First-principles data

CN(0 1 0) surface (space group Pnnm) (15.8 Å film) was studied in HSE06 hybrid DFT, where its theoretical energy band gap equals 0.0 eV.
Within OFR2, AgAu2 (space group Pnma) is found to have a D(E) averaged from about 0.4 eV below to about 0.4 eV above EF of 0.273 states/eV per atom.
Within HSE06 hybrid DFT, a neutral Te vacancy (Vac_Te) (next to 1 V and 2 Zr) in a sheet of VZrTe4 (36-atom cell) (remark: doubtful) is found to have a total magnetization of the cell of 10.22 μ_B.
Mo2Nb6Ta(1 0 0) surface (space group C2/m) (4.9 Å film) was studied in HSEsol, where its theoretical energy band gap equals 0.0 eV.
Al substituting for Ge (next to 1 Ge and 3 Sn) in Sn2Ge3C (space group Cm) (1 in 18) was studied in r2SCAN meta-GGA, where its D(E) averaged from about 0.4 eV below to about 0.4 eV above EF equals 0.090 states/eV per atom.
Within DFT-LDA, TlBa2PCl2(11-20) surface (space group P-6m2) (6.6 Å film) is found to have a CBM depth below vacuum of 2.9 eV.
Al incorporated on the Cu sublattice (Al_Cu) in chalcopyrite copper gallium disulfide (space group I-42d) (1 in 10) was studied in r2SCAN meta-GGA, where its theoretical largest eigenvalue gap in the neighborhood of the Fermi level equals 0.991 eV and its theoretical highest occupied to lowest unoccupied eigenvalue gap equals 0.000 eV. Measurements on undoped CuGaS2 (I-42d) find a band gap of 2.33 eV.
Sb incorporated on the Si sublattice (Sb_Si) (site 2 of 3) in Fe11Si5 (space group Pm-3m) (1 in 10) was studied in PBEsol+DMFT, where its highest long-lived on-site d-electron moment in the paramagnetic (PM) phase equals 2.371 μ_B and its largest instantaneous d-shell magnetic moment equals 2.622 μ_B.